DFT results

Hg3Cd8FeTe12 (P1), (011) surface by r2SCAN+rVV10 (remark: may be polar) → surface energy per unit area 0.5 J/m2
YWB4 (Immm), (102) surface by r2SCAN → surface energy per unit area 1.8 J/m2
PtCuAl4 (P4/mmm), (201) surface by r2SCAN → surface energy per unit area 1.5 J/m2
tetragonal Ag3Hg2In3Te8 (P-4, no. 81) by HSE06 → calculated electronic band gap 0.7 eV
(001) tetragonal O4RuSr surface (I41/a, no. 88) by RPBE (remark: relaxed again to a volume 10% larger than its try's) → H adsorption energy (RPBE) -0.815 eV
MnCo2 (P-3m1), interstitial He by r2SCAN → binding energy of a single interstitial He atom -4.45 eV, change in cell volume induced by one extra helium atom 9.2 Å^3, change in total magnetic moment of the cell on adding one He atom 0.65 Bohr magnetons
orthorhombic Fe2Hf3Si3 (Cmcm, no. 63) by r2SCAN → net magnetic moment μ 0.0 μ_B/atom
orthorhombic K2PtSe2 (Immm, no. 71) by r2SCAN+rVV10 → net magnetic moment μ 0.0 μ_B/atom
tetragonal In2SSn (I-42d, no. 122), hydrogen interstitial (H_{i}) by a hydrogen-like model (on r2SCAN+rVV10's band mass) (remark: a hydrogen-like estimate) → EC − ED (HSE06) 0.00 eV, min(ET − EV, EC − ET) for the deepest defect level in HSE06 0.00 eV
orthorhombic BaCoN (Pnma, no. 62) by r2SCAN → bulk modulus K 54 GPa
tetragonal Al5Mn2Ti (I4/mmm, no. 139) by r2SCAN → atomic volume 15 A^3/atom
monoclinic As8In7PdS32 (C2, no. 5) by r2SCAN+rVV10 → formation enthalpy -0.3 eV atom⁻¹
Fe4Co (I4/mmm), (110) surface by r2SCAN → workfunction 4.9 eV
orthorhombic MnSi6V2 (C222, no. 21) by r2SCAN → formation enthalpy -0.4 eV atom⁻¹
orthorhombic CoNbTe5 (Cmcm, no. 63) by r2SCAN+rVV10 → formation enthalpy -0.3 eV atom⁻¹
cubic Mg4O7Te (F-43m, no. 216) by HSE06 (remark: or more) → min[E_CB2(k) − E_CB1(k)] for k near the CBM (HSE06) 3 eV